First-principles data

Pd2InGe (space group P2_1/m) was studied in r²SCAN, where its ρλ along the worst axis equals 16.9 ×10⁻¹⁶ Ω m².
Within r²SCAN, BaPt2Ge (space group Pmmn) is found to have a dip position in the reflection spectrum of 410 nm and a R at the reflectance dip of 34 %.
Within r²SCAN, CaAg7Al5 (space group Imm2) is found to have a closest Ag–Al contact distance of 2.66 Å, an Al–Al nearest-neighbor distance of 2.68 Å and a closest Ca–Ag contact distance of 3.08 Å.
PNH2F2 (space group P2_1/c) was studied in r2SCAN+rVV10, where its average Bader charge of P equals 2.34 e, its average Bader charge of N equals -1.60 e, its average Bader charge of H equals 0.47 e and its average Bader charge of F equals -0.84 e.
Within r²SCAN, Hf2ZnGe4 (space group Cmcm) is found to have a number of 4p electrons per germanium atom in filled states of 2.9 and an EF-referenced center of mass of the occupied Ge 4p partial DOS of -4.07 eV.
Within r²SCAN, NbAsTe (space group Immm) is found to have a DOS at EF with SOC of 0.48 per eV per atom.
Sc2Fe3Ir (space group R-3m) was studied in r²SCAN (remark: metallic, and in good metals electrons carry most of the heat), where its B/G equals 1.83, its longitudinal acoustic velocity equals 5.54 km s⁻¹, its transverse acoustic velocity equals 3.11 km s⁻¹, its Debye sound velocity vD equals 3.46 km s⁻¹, its θD equals 416 K and its amorphous limit of the lattice thermal conductivity equals 1.1 W m⁻¹ K⁻¹.
W8Mo2Fe (space group C2/m) was studied in r²SCAN, where its plasma energy ħω_p equals 3.49 eV, its rms Fermi velocity ⟨v_F²⟩^(1/2) equals 4.18 ×10⁵ m/s, its figure of merit ρ0λ equals 18.7 ×10⁻¹⁶ Ω m², its ωp,min equals 3.09 eV, its largest intraband plasma frequency equals 3.81 eV and its ρ0λ along the best axis equals 16.4 ×10⁻¹⁶ Ω m².
Ag3(PO4)2 (space group P1) was studied in r²SCAN, where its mean atoms-in-molecules (AIM) basin volume for Ag equals 18.2 Å^3, its mean atoms-in-molecules (AIM) basin volume for P equals 2.9 Å^3 and its mean atoms-in-molecules (AIM) basin volume for O equals 15.5 Å^3.
Within r²SCAN, wurtzite-derived Zn3MoN4 is found to have a B/G of 2.50, a longitudinal acoustic velocity of 6.42 km s⁻¹, a transverse acoustic velocity of 3.28 km s⁻¹, a Debye sound velocity vD of 3.67 km s⁻¹, a θD of 476 K and an amorphous limit of the lattice thermal conductivity of 1.4 W m⁻¹ K⁻¹.
LiLaSbH (space group P4/nmm) was studied in r²SCAN, where its electron density-of-states effective mass equals 0.80 m_e, its effective density of states for electrons at T = 300 K equals 1.8e+19 cm^-3, its energy distance from the lowest conduction band to the next equals 0.56 eV, its mh equals 0.33 m_e, its hole DOS effective mass equals 0.35 m_e and its effective valence band density of states (300 K) equals 5.2e+18 cm^-3.
Hf2NiAl8 (space group P4/mmm) was studied in r²SCAN, where its interband ε2 at 3 eV equals 17 and its interband ε2 at 5 eV equals 12.
Within r2SCAN+U, VOF (space group P2_1/c) is found to have a CBM effective mass of 9.10 m_e.
La3PdCu2In3 (space group P-62m) was studied in r²SCAN, where its absorption cross section per unit volume of a small sphere in water from 400 to 700 nm equals 17 μm²/μm³ and its absorption cross section per unit volume of a small sphere in water from 700 to 1350 nm equals 5.1 μm²/μm³.
Within r²SCAN, Zr2FeGe2 (space group P4/mbm) is found to have a Zr 4d contribution to N(EF) in states per eV per Zr atom of 0.35, a Fe 3d contribution to N(EF) in states per eV per Fe atom of 0.66, a Ge 4s contribution to N(EF) in states per eV per Ge atom of 0.005 and a Ge 4p contribution to N(EF) in states per eV per Ge atom of 0.078.
Within HSE, Gd2AsIBr (space group P3m1) is found to have a computed band gap of 0.00 eV.
YPt4Zn8 (space group I4/mmm) was studied in r²SCAN, where its number of 4d electrons per yttrium atom in filled states equals 2.5, its EF-referenced center of mass of the occupied Y 4d partial DOS equals -2.72 eV, its number of 5d electrons per platinum atom in filled states equals 9.3, its EF-referenced center of mass of the occupied Pt 5d partial DOS equals -3.73 eV, its number of 3d electrons per zinc atom in filled states equals 10 and its EF-referenced center of mass of the occupied Zn 3d partial DOS equals -7.54 eV.
Hf2Pt3Zn2 (space group C2/m) was studied in r²SCAN, where its number of 5d electrons per hafnium atom in filled states equals 3.1, its EF-referenced center of mass of the occupied Hf 5d partial DOS equals -3.58 eV, its number of 5d electrons per platinum atom in filled states equals 9.0, its EF-referenced center of mass of the occupied Pt 5d partial DOS equals -4.22 eV, its number of 3d electrons per zinc atom in filled states equals 10 and its EF-referenced center of mass of the occupied Zn 3d partial DOS equals -7.81 eV.
Cu3RuF8 (space group C2) was studied in r²SCAN, where its closest Cu–F contact distance equals 1.92 Å and its closest Ru–F contact distance equals 1.96 Å.
TaNbNi6 (space group Pmm2) was studied in r²SCAN, where its elastic tensor component C11 equals 395 GPa, its elastic tensor component C12 equals 140 GPa, its elastic tensor component C13 equals 170 GPa, its elastic tensor component C22 equals 408 GPa, its elastic tensor component C23 equals 168 GPa and its elastic tensor component C33 equals 378 GPa.
Within r²SCAN, TaPt3Cu (space group C2/c) is found to have a plasma energy ħω_p of 3.54 eV, an rms Fermi velocity ⟨v_F²⟩^(1/2) of 3.98 ×10⁵ m/s, a figure of merit ρ0λ of 16.9 ×10⁻¹⁶ Ω m², an ωp,min of 2.76 eV, a largest intraband plasma frequency of 3.94 eV and a ρ0λ along the best axis of 13.8 ×10⁻¹⁶ Ω m².
Within r²SCAN, WCoRu2 (space group P4/mmm) is found to have a colour parameter L* of 86, an a* of 1, a CIE 1976 b* coordinate of 1 and a metric chroma C*ab of 1.
Within r2SCAN+rVV10, SrCa2Sb2 (space group P-3m1) is found to have a cell volume per atom of 35.9 Å^3/atom.
Rb2SnSb2Se6 (space group P-3) was studied in r2SCAN+rVV10 shifted to the HSE06 gap, where its index of refraction at 589 nm for light polarized perpendicular to the c-axis equals 3.26 and its c-axis refractive index at 589 nm equals 2.55.